Y2RhGa3, (10-10)-cut slab, slab thickness of about 14 Å, surface indexed in the ordered cell by HSEsol -> density of states within about 0.2 eV of the Fermi level 0.337 states/eV per atom
Au8Ag, (110) film, about 12 Å thick ({100} on the underlying cubic axes), with Pd for the outermost Au by PBEsol -> density of states within about 0.2 eV of the Fermi level 0.527 states/eV per atom
ScZr2Co(100) surface [Pnma], 9.2 Å thick by r²SCAN -> density of states within about 0.2 eV of the Fermi level 1.266 states/eV per atom
dipalladium silicide(100) surface [P4/nmm], 5.6 Å thick by TM -> density of states within about 0.2 eV of the Fermi level 0.439 states/eV per atom
NbVS5 [P21/m], two-dimensional (2D) nanosheet, N = 2 layers by rVV10 -> density of states within about 0.2 eV of the Fermi level 0.406 states/eV per atom
Sc3SnO(100) surface [P4/mbm], 6.2 Å thick by PBEsol (remark: doubtful: this method may have relaxed the cell to another structure than the given one) -> density of states within about 0.2 eV of the Fermi level 1.325 states/eV per atom
Sr2Ag2In, (101) film, about 9 Å thick (on the ordered crystal's own axes), with Na for the outermost Sr by HISS (remark: doubtful) -> density of states within about 0.2 eV of the Fermi level 0.538 states/eV per atom
Pt4Pd3(010) surface [Immm], 5.9 Å thick by PBEsol -> density of states within about 0.2 eV of the Fermi level 1.999 states/eV per atom
TaRh2(001) surface [Cmcm], 9.7 Å thick by r2SCAN+SOC -> density of states within about 0.2 eV of the Fermi level 0.659 states/eV per atom
Ru3B(110) surface [Cmcm], 8.0 Å thick by optB88-vdW -> density of states within about 0.2 eV of the Fermi level 1.093 states/eV per atom
Au4ZnGe(010) surface [Fddd], 4.5 Å thick by PBEsol -> density of states within about 0.2 eV of the Fermi level 0.439 states/eV per atom
Y3Ru2Zn [P4/mmm], (110) surface, 9.6 Å film by HSE06 (remark: doubtful) -> density of states within about 0.2 eV of the Fermi level 0.583 states/eV per atom
Ta4AlSi [I422] by SOGGA -> density of states within about 0.2 eV of the Fermi level 0.619 states/eV per atom
Ta2Mo3(0001) surface [R-3m], 4.6 Å thick by r2SCAN+SOC -> density of states within about 0.2 eV of the Fermi level 1.112 states/eV per atom
BaCuAlSi2(100) surface [I-4m2], 8.7 Å thick by LDA -> density of states within about 0.2 eV of the Fermi level 0.337 states/eV per atom
IrGe(100) surface [Pnma], 5.6 Å thick by PBEsol (remark: doubtful) -> density of states within about 0.2 eV of the Fermi level 0.772 states/eV per atom
W2Pt4Ni3, (100)-cut slab, slab thickness of about 8 Å, surface indexed in the ordered cell by HSE03 -> density of states within about 0.2 eV of the Fermi level 0.531 states/eV per atom
MgSc2Hf(110) surface [P4/mmm], 4.5 Å thick by r²SCAN -> density of states within about 0.2 eV of the Fermi level 1.165 states/eV per atom
MoRu3Al2(101) surface [P4/mmm], 8.5 Å thick by HSE06 -> density of states within about 0.2 eV of the Fermi level 0.485 states/eV per atom
TaPt2, (001)-cut slab, ~8 Å thick ({11-20} of the parent hexagonal lattice) by PBEsol+D3(BJ)-ATM -> density of states within about 0.2 eV of the Fermi level 0.504 states/eV per atom
MgZr2Ir3(101) surface [P4/mmm], 12.4 Å thick by PBEsol -> density of states within about 0.2 eV of the Fermi level 0.506 states/eV per atom
Cr2Pd2C, (10-11)-cut slab, thickness: approx. 7 Å, indexing: ordered cell, substitution: Fe for outermost Cr by HSEsol -> density of states within about 0.2 eV of the Fermi level 0.377 states/eV per atom, spin polarisation near the Fermi level 15.29 %, largest spin moment on one atom 2.943 μB
Sc4TiSb5, (001)-cut slab, approximately 14 Å thick, {100} in cubic notation by HSE06 -> density of states within about 0.2 eV of the Fermi level 0.217 states/eV per atom
Y2FeGa6, (111)-cut slab, slab thickness of about 15 Å, surface indexed in the ordered cell by SOGGA (remark: doubtful) -> density of states within about 0.2 eV of the Fermi level 0.448 states/eV per atom, spin polarisation near the Fermi level 6.62 %, largest spin moment on one atom 1.873 μB